Simulation summary

Ni₄AgZn₅ [P4/mmm] by DFT-r2SCAN -> spectral position of the reflectivity minimum 400 nm, reflectivity at the dip 35 %